r2SCAN meta-GGA gives Ir3Fe3Pd [Cmcm] (at 6 GPa) a lattice constant a of 3.831 Å, a lattice constant b of 25.11 Å, a lattice constant c of 3.855 Å, a density of 15.23 g/cm³, a mean distance to the nearest neighbour of 2.557 Å and a shortest distance from Pd to its first shell of neighbours of 2.566 Å.

r2SCAN meta-GGA gives monoclinic ZnRuSr2O6 [No. 12] a lattice constant a of 9.645 Å, a lattice constant b of 5.563 Å, a lattice constant c of 5.631 Å, a density of 5.914 g/cm³, a mean distance to the nearest neighbour of 2.054 Å and a β of the conventional cell of 125.5 °.